First-principles data

Compound & Space group & System & Theory & Remark & Result & measured \\
\hline
orthorhombic CrMnB & Ima2 & - & DFT-PBE & - & E_form -0.39 eV atom⁻¹ & - \\
rhombohedral Sc₄AsP₂ & R-3m & - & DFT (r2SCAN) & - & E_form -1.39 eV atom⁻¹ & - \\
GaSiBr3 & P2/m & - & r²SCAN+rVV10 & - & density 3.71 g/cm³; crystal binding energy relative to isolated atoms 3.14 eV atom⁻¹ & - \\
orthorhombic MnNiPt & Pmma & - & DFT-PBE & - & maximum on-site magnetic moment 3.58 Bohr magnetons; saturation magnetic polarisation Js 0.00 T; Fermi-level spin polarization magnitude 0.0 %; E(lowest non-FM order) − E(FM) -97 meV per magnetic atom & - \\
tetragonal FeBrF₂ & P4₂/mnm & - & a study of an altermagnet's splitting in HSE06 (with r²SCAN+U's k-mesh correction) & - & HSE06 mean altermagnetic band splitting 0.100 eV & - \\
hexagonal TbAuIn & P-62m & - & DFT (r2SCAN) & 4f moments left out & magnetic moment 0.00 μB per atom & - \\
tetragonal Li₄Ca₃SnBi₂ & I4mm & - & r²SCAN+rVV10 & - & E_form -0.76 eV atom⁻¹ & - \\
cubic Mn₇O₈ & Fm-3m & - & DFT (r2SCAN) & - & calculated electronic band gap 0.81 eV & - \\
monoclinic Rb₄AgAu₄Zn & C2/m & - & DFT (r2SCAN) & - & magnetic moment 0.00 μB per atom & - \\
NaCl-type lanthanum phosphide & - & - & HSEsol & - & E_form -1.77 eV atom⁻¹ & formation enthalpy = -72.2 kcal/mol (NaCl type) \\
PbFCl-type barium fluoroiodide & - & - & DFT-PBE & - & E_form -2.90 eV atom⁻¹ & - \\
delafossite AgCoO2 & R-3m & - & r²SCAN+rVV10 & - & density 7.67 g/cm³; energy above the lowest-energy combination of other phases -106 meV/atom; crystal binding energy relative to isolated atoms 4.50 eV atom⁻¹ & - \\
monoclinic Li₂PdPt₂O₇ & C2/m & - & DFT (r2SCAN) & - & magnetic moment 0.00 μB per atom & - \\
tetragonal Na₂HgSnSe₄ & I-4 & - & hybrid DFT (HSE06) & - & calculated electronic band gap 1.98 eV & - \\
monoclinic Ba₂LaBiO₆ & P2₁/c & - & DFT-PBE & - & volume per atom 17.4 Å3/atom & - \\
Cs12Ag2S5 & C2/m & - & DFT-PBE & - & volume per atom 54.4 Å3/atom & - \\
orthorhombic Ag₅SbS₄Cl₂ & Amm2 & - & r²SCAN+rVV10 & - & magnetic moment 0.00 μB per atom & - \\
cubic Ti₄Ni₃Rh & Im-3m & - & DFT (r2SCAN) & - & E_form -0.43 eV atom⁻¹ & - \\
RbBaRuO4 & P4/nmm & - & DFT (r2SCAN) & - & volume per atom 15.5 Å3/atom & - \\
Y6C2I7 & C2/m & - & r²SCAN+rVV10 & - & density 5.46 g/cm³; energy above the lowest-energy combination of other phases -9 meV/atom; crystal binding energy relative to isolated atoms 4.75 eV atom⁻¹; density of states at the Fermi energy 0.26 per eV per atom & - \\
Y3BiO4I4 & P4mm & - & r²SCAN+rVV10 & - & magnetic moment 0.00 μB per atom & - \\
cubic Cs₂ReBr₆ & Fm-3m & - & r²SCAN+rVV10 & - & magnetic moment 0.00 μB per atom & - \\
orthorhombic TaCrSi & Pnma & spin-restricted & DFT (r2SCAN) & - & density 10.47 g/cm³; crystal binding energy relative to isolated atoms 5.76 eV atom⁻¹; density of states at the Fermi energy 0.871 per eV per atom & - \\
monoclinic K₃AlH₆ (tripotassium hexahydridoaluminate) & P2₁/c & - & DFT-PBE & - & magnetic moment 0.00 μB per atom & - \\